Formula	Space group	System	Method	Remark	Result
trigonal ditantalum carbide	P-3m1	Ca(Ta)	optB86b-vdW on r²SCAN geometries	not checked against measurements	solution energy (against bulk Ca and bulk Ta) 3.31 eV
HfC	Fm-3m	B trapped at a vacancy of Hf, B next to 4 C, host C displaced off the lattice sites, including the vacancy's formation, B taken from B2H6 with release of H2, removed Hf referred to the pure element	RPBE on rescaled r²SCAN geometries	not checked against measurements	solution energy (without zero-point energy) 6.55 eV; solution energy (with zero-point energy from r2SCAN) 6.22 eV
tetragonal moly disilicide	I4/mmm	Ga(Si)	RPBE on r²SCAN geometries	not checked against measurements; may not be converged with the cell's size	solution energy (against bulk Ga and bulk Si) 0.55 eV
MgAl2O4 (amorphous)	-	one triplet O2 molecule, at one cell's lowest site, centred 2.47 Å from the nearest atom of the undisturbed glass, closest contact O to Al 2.32 Å	rev-vdW-DF2 on r²SCAN+rVV10 geometries	not checked against measurements; a learned potential made the glass; the search can miss sites where the gas takes an electron or reacts; the gas is partly an ion, which semilocal DFT favours	solution energy (from the free gas, negative if bound) 1.22 eV
MgSiO3 (amorphous)	-	one N2 molecule, at one cell's lowest site, centred 2.3 Å from the nearest atom of the undisturbed glass, closest contact N to Mg 2.39 Å	PBE0-D3(BJ) on r²SCAN+rVV10 geometries	not checked against measurements; a learned potential made the glass; bonds of the glass change	solution energy (from the free gas, negative if bound) 0.28 eV
amorphous Sc2O3	-	one Kr atom, at one cell's lowest site, centred 0.98 Å from the nearest atom of the undisturbed glass, closest contact Kr to O 2.66 Å	PBE0-D3(BJ) on r²SCAN+rVV10 geometries	not checked against measurements; a learned potential made the glass; bonds of the glass change	solution energy (from the free gas, negative if bound) 2.53 eV
Ta2AlC	P63/mmc	B trapped at a vacancy of Ta, B next to 2 Al and 4 Ta, one Al atom moved from its own site to a site of Ta, including the vacancy's formation, B taken from α-rhombohedral B, removed Ta referred to the pure element	r²SCAN+rVV10 on rescaled r²SCAN geometries	not checked against measurements; a site further from the vacancy may bind it more	solution energy (without zero-point energy) 4.22 eV
borosilicate glass with four B to 15 Si (modelled as Si30B8O72)	-	one He atom, at one cell's lowest site, centred 2.92 Å from the nearest atom of the undisturbed glass, closest contact He to O 2.93 Å	rev-vdW-DF2 on r²SCAN+rVV10 geometries	not checked against measurements; the glass is a bond-switching model	solution energy (from the free gas, negative if bound) -0.04 eV
orthorhombic molybdenum mononitride	Pnma	He(i), most stable site, He next to 4 N and 3 Mo, He taken from He gas	DFT (r2SCAN)	not checked against measurements; the defect's cell may have distorted, which slightly raises its energy	solution energy (without zero-point energy) 4.19 eV; solution energy (with zero-point energy) 4.35 eV
NbN	P-6m2	Au on N's site, rich limits set by the pure elements or spontaneous vacancies, ignoring other compounds	PBEsol on r²SCAN geometries	not checked against measurements	solution energy (Nb-rich, Au from bulk Au) 8.33 eV; solution energy (N-rich, Au from bulk Au) 10.99 eV
NiSi2	Fm-3m	Pt on Ni's site, rich limits set by the pure elements or spontaneous vacancies, ignoring other compounds	PBEsol on r²SCAN geometries	not checked against measurements	solution energy (Ni-rich, Pt from bulk Pt) 0.12 eV; solution energy (Si-rich, Pt from bulk Pt) -1.24 eV
HfN	Fm-3m	Rh on Hf's site	optB86b-vdW on r²SCAN geometries	not checked against measurements	solution energy (against bulk Rh and bulk Hf) 3.90 eV
TaSi2	P6222	Sb on Si's site, rich limits set by the pure elements or spontaneous vacancies, ignoring other compounds	DFT (r2SCAN)	not checked against measurements	solution energy (Ta-rich, Sb from bulk Sb) 1.26 eV; solution energy (Si-rich, Sb from bulk Sb) 1.95 eV
Ir atom dissolved interstitially in amorphous MgAl2O4	-	charge -1, Fermi level at mid-gap, mean over cells' lowest sites	HSE06 on r²SCAN geometries	not checked against measurements; a learned potential made the glass	solution energy (against a free Ir atom) -1.24 eV
cubic columbium carbide	Fm-3m	F at a vacancy trap on the C sublattice, F next to 6 Nb and 12 C, including the vacancy's formation, F taken from F2 gas, removed C referred to the pure element	PBEsol on rescaled r²SCAN geometries	not checked against measurements; the defect's cell may have distorted, which slightly raises its energy	solution energy (without zero-point energy) -2.13 eV; solution energy (with zero-point energy from r2SCAN) -2.13 eV
interstitial Co atom in a-SiO2 with an OH:Si ratio of 1:6	-	charge +3, Fermi level at mid-gap, mean over cells' lowest sites	PBEsol on r²SCAN geometries	not checked against measurements; the glass is a bond-switching model; charge or spin leaves the guest in some cells	solution energy (against bulk Co) 8.28 eV; solution energy (against a free Co atom) 2.46 eV
cubic ScAl	Pm-3m	Ag(Al)	PBEsol on r²SCAN geometries	not checked against measurements	solution energy (against bulk Ag and bulk Al) 0.38 eV
hexagonal niobium disilicide	P6222	Ru(Nb), rich limits set by the pure elements or spontaneous vacancies, ignoring other compounds	DFT (r2SCAN)	not checked against measurements	solution energy (Nb-rich, Ru from bulk Ru) 0.85 eV; solution energy (Si-rich, Ru from bulk Ru) -0.76 eV
hexagonal vanadium(III) nitride	P-6m2	Ga(N)	optB86b-vdW on r²SCAN geometries	not checked against measurements	solution energy (against bulk Ga and N2) 8.79 eV
Y2Si2O7 (amorphous)	-	one Ar atom, at one cell's lowest site, centred 2.52 Å from the nearest atom of the undisturbed glass, closest contact Ar to O 2.70 Å	r²SCAN on r²SCAN+rVV10 geometries	not checked against measurements; a learned potential made the glass	solution energy (from the free gas, negative if bound) 0.71 eV
cubic trinickel aluminide	Pm-3m	Br at a vacancy trap on the Al sublattice, Br next to 12 Ni, including the vacancy's formation, Br taken from HBr with release of H2, removed Al referred to the pure element	PBEsol on rescaled r²SCAN geometries	not checked against measurements; run without spin, though r2SCAN would give the crystal moments	solution energy (without zero-point energy) 4.26 eV; solution energy (with zero-point energy from r2SCAN) 4.25 eV
interstitially incorporated Ni in H-containing amorphous SiOCN (11% H)	-	charge +2, Fermi level at mid-gap, mean over cells' lowest sites	DFT (r2SCAN)	not checked against measurements; the glass is a bond-switching model	solution energy (against bulk Ni) 4.29 eV; solution energy (against a free Ni atom) -0.30 eV
tetragonal dititanium nitride	P42/mnm	Sb(i)	DFT (r2SCAN)	not checked against measurements	solution energy (against bulk Sb) 5.87 eV
orthorhombic zirconium disilicide	Cmcm	Al(Zr), rich limits set by the pure elements or spontaneous vacancies, ignoring other compounds	DFT (r2SCAN)	not checked against measurements	solution energy (Zr-rich, Al from bulk Al) 3.67 eV; solution energy (Si-rich, Al from bulk Al) 2.09 eV
tetragonal Ru2Al3	I4/mmm	Zr(Ru)	DFT (r2SCAN)	not checked against measurements	solution energy (against bulk Zr and bulk Ru) 1.61 eV
La2Si2O7 (amorphous)	-	one He atom, at one cell's lowest site, centred 2.62 Å from the nearest atom of the undisturbed glass, closest contact He to O 2.63 Å	rev-vdW-DF2 on r²SCAN+rVV10 geometries	not checked against measurements; a learned potential made the glass	solution energy (from the free gas, negative if bound) 0.05 eV
hexagonal vanadium aluminium carbide	P63/mmc	Cd(C)	DFT (r2SCAN)	not checked against measurements	solution energy (against bulk Cd and diamond) 9.00 eV
orthorhombic dinickel silicide	Pnma	Ge(Si), rich limits set by the pure elements or spontaneous vacancies, ignoring other compounds	PBEsol on r²SCAN geometries	not checked against measurements	solution energy (Ni-rich, Ge from bulk Ge) -1.03 eV; solution energy (Si-rich, Ge from bulk Ge) 0.84 eV
Re	P63/mmc	interstitial O, most stable site, O next to 4 Re, O taken from O2 gas	PBEsol on rescaled r²SCAN geometries	the same calculation in r2SCAN missed its lab check on heats of solution	solution energy (without zero-point energy) 0.09 eV; solution energy (with zero-point energy from r2SCAN) 0.17 eV
PtAl2	Fm-3m	V on Pt's site	DFT (r2SCAN)	not checked against measurements	solution energy (against bulk V and bulk Pt) 4.51 eV
orthorhombic molybdenum hemicarbide	Pbcn	Sn(C)	DFT (r2SCAN)	not checked against measurements	solution energy (against bulk Sn and diamond) 7.38 eV
RhSi	Pnma	Mo on Si's site, rich limits set by the pure elements or spontaneous vacancies, ignoring other compounds	RPBE on r²SCAN geometries	not checked against measurements	solution energy (Rh-rich, Mo from bulk Mo) 1.78 eV; solution energy (Si-rich, Mo from bulk Mo) 3.36 eV